Tl on Ga's site at the coherent twin boundary on (111) in GaP in F-43m (a rotation twin, charge 0) was studied in r²SCAN (VASP) (remark: not checked against measurements; no larger than its uncertainty), where its change in the fault energy per 1% of sites (of the Ga sites, estimated for a dilute random solution) equals -0.1 mJ/m². Within LAK on r²SCAN geometries, an O atom (bonded to 3 In; 2.95 Å from the defect) at an O vacancy (charge +2; the missing O was bonded to 1 In, 1 Ga and 1 Zn; nearest metals Ga at 2.1 Å, Zn at 2.1 Å, In at 2.3 Å, In at 3.7 Å and In at 3.8 Å) in a-In–Ga–Zn–O with cation ratio In:Ga:Zn = 2:1:1 (remark: such values missed their lab check; a learned potential made the glass) is found to have a nuclear quadrupole coupling constant C_Q of ¹⁷O of 4.87 MHz.